Within r2SCAN+D3(BJ), As substituting for S (next to 4 Y) in KY2CuS4 (Cmcm) (1 in 16) is found to have a M$_{tot}$ per cell of 0.978 μ_B and a maximum local spin moment of 0.356 μ_B. Within GGA-PBE, Al incorporated on the Si sublattice (Al$_{Si}$) (next to 6 Co, 1 Ru and 6 Si) in rhombohedral Co$_3$RuSi$_4$ (R3) (6.25% Al) is found to have a M$_{tot}$ per cell of 4.9 μ_B and a maximum local spin moment of 0.412 μ_B. A neutral missing Mn atom (V$_{Mn}$) in trigonal Mn$_2$NiO$_3$ (P$\bar{3}$m1) (48-atom cell) was studied in GGA-PBE, where its M$_{tot}$ per cell equals 5 μ_B and its maximum local spin moment equals 3.947 μ_B. A neutral missing In atom (V$_{In}$) in trigonal AlInP$_2$ (P3m1) (36-atom cell) was studied in r2SCAN meta-GGA (remark: doubtful: the moment doesn't fit the electron count, so bands are partly filled on this k-mesh), where its M$_{tot}$ per cell equals 0.547 μ_B and its maximum local spin moment equals 0.151 μ_B. Within r2SCAN meta-GGA, Ge incorporated on the Si sublattice (Ge$_{Si}$) (next to 6 Co and 3 Pd) in hexagonal CoPdSi (P$\bar{6}$2m) (1 in 9) (remark: doubtful) is found to have a M$_{tot}$ per cell of 10.16 μ_B. Within GGA-PBEsol, Se incorporated on the I sublattice (Se$_{I}$) in rhombohedral Br$_2$Cs$_3$I$_2$Rb (R$\bar{3}$m) (1 in 8) is found to have a M$_{tot}$ per cell of 1 μ_B. Cu incorporated on the Cd sublattice (Cu$_{Cd}$) (site 2 of 3) in monoclinic CdHgS$_2$ (Cm) (1 in 9) was studied in GGA-PBE (remark: doubtful), where its M$_{tot}$ per cell equals 0.252 μ_B and its maximum local spin moment equals 0.088 μ_B. Within AM05, a neutral missing N atom (V$_{N}$) (site 8 of 8) in monoclinic GeHf$_5$N$_8$ (Pm) (28-atom cell) (remark: doubtful) is found to have a M$_{tot}$ per cell of 0.284 μ_B and a maximum local spin moment of 0.061 μ_B. Within GGA-PBEsol, Se incorporated on the Cl sublattice (Se$_{Cl}$) (next to 4 Br, 4 Cl and 3 La) in monoclinic Br$_3$Cl$_3$La$_2$ (Pm) (8.33% Se) is found to have a M$_{tot}$ per cell of 1 μ_B and a maximum local spin moment of 0.450 μ_B. B incorporated on the C sublattice (B$_{C}$) in trigonal C$_2$PtRb$_2$ (P$\bar{3}$m1) (1 in 12) was studied in GGA-PBE (remark: doubtful), where its M$_{tot}$ per cell equals 0.999 μ_B and its maximum local spin moment equals 0.262 μ_B. Within r2SCAN meta-GGA, a neutral missing Ti atom (V$_{Ti}$) in cubic Ba$_2$O$_6$TiZr (Fm$\bar{3}$m) (40-atom cell) (remark: doubtful: the moment doesn't fit the electron count, so bands are partly filled on this k-mesh) is found to have a M$_{tot}$ per cell of 3.336 μ_B and a maximum local spin moment of 0.436 μ_B. A neutral missing Al atom (V$_{Al}$) (site 1 of 3) in monoclinic Al$_3$GaO$_6$ (Cm) (30-atom cell) was studied in r2SCAN+D3(BJ)-ATM, where its M$_{tot}$ per cell equals 3 μ_B and its maximum local spin moment equals 0.592 μ_B. Within DFT-LDA, B incorporated on the Si sublattice (B$_{Si}$) in rhombohedral N$_2$SiZn (R3m) (25% B) (remark: doubtful) is found to have a M$_{tot}$ per cell of 0.157 μ_B and a maximum local spin moment of 0.042 μ_B. P incorporated on the S sublattice (P$_{S}$) (next to 1 Cd and 3 Mg) in trigonal Cd$_2$MgS$_3$ (P3m1) (1 in 12) was studied in GGA-PBEsol, where its M$_{tot}$ per cell equals 0.994 μ_B and its maximum local spin moment equals 0.249 μ_B. Within r2SCAN meta-GGA, a neutral vanadium-on-Hf antisite defect in orthorhombic HfO$_4$V (Pmn2$_1$) (24-atom cell) is found to have a M$_{tot}$ per cell of 4.999 μ_B and a maximum local spin moment of 1.438 μ_B. In incorporated on the Si sublattice (In$_{Si}$) (site 2 of 3) in trigonal C$_4$GeSi$_3$ (P3m1) (16.7% In) was studied in GGA-PBEsol (remark: doubtful), where its M$_{tot}$ per cell equals 0.203 μ_B and its maximum local spin moment equals 0.096 μ_B. A neutral missing Al atom (V$_{Al}$) (site 1 of 2) in trigonal Al$_2$GaP$_3$ (P3m1) (24-atom cell) was studied in GGA-PBEsol, where its M$_{tot}$ per cell equals 1.083 μ_B and its maximum local spin moment equals 0.165 μ_B. Within GGA-PBE, a neutral missing Zn atom (V$_{Zn}$) (site 5 of 5) in monoclinic S$_4$SeZn$_5$ (Cm) (30-atom cell) (remark: doubtful) is found to have a M$_{tot}$ per cell of 0.459 μ_B and a maximum local spin moment of 0.052 μ_B. Within PBE+D3(BJ), As incorporated on the Se sublattice (As$_{Se}$) (site 2 of 4) in trigonal MoSe$_4$W (P$\bar{3}$m1) (1 in 24) (remark: doubtful) is found to have a M$_{tot}$ per cell of 0.071 μ_B and a maximum local spin moment of 0.013 μ_B. C incorporated on the N sublattice (C$_{N}$) (site 1 of 2) in orthorhombic MgN$_2$Si (Pna2$_1$) (1 in 16) was studied in GGA-PBE, where its M$_{tot}$ per cell equals 1 μ_B and its maximum local spin moment equals 0.195 μ_B. Hg substituting for Al in AlB2P3 (Cmc21) (1 in 12) was studied in PBE+D3 (remark: doubtful), where its M$_{tot}$ per cell equals 0.000 μ_B and its maximum local spin moment equals 0.000 μ_B. La incorporated on the Ti sublattice (La$_{Ti}$) in half-Heusler PtSnTi (1 in 8) was studied in GGA-PBEsol (remark: doubtful), where its M$_{tot}$ per cell equals 0.364 μ_B and its maximum local spin moment equals 0.038 μ_B. A neutral I interstitial in CsCl-type CsI (Pm-3m) (32-atom cell) was studied in HSE06 hybrid DFT (remark: doubtful), where its M$_{tot}$ per cell equals 1 μ_B. Within PBE+D3(BJ), the $\mathrm{Sb_{S}}$ defect in In$_{4}$Te$_{2}$SeS (P3m1) (1 in every 4 substituted) (remark: doubtful: the moment doesn't fit the electron count, so bands are partly filled on this k-mesh) is found to have a M$_{tot}$ per cell of 0.555 μ_B and a maximum local spin moment of 0.057 μ_B.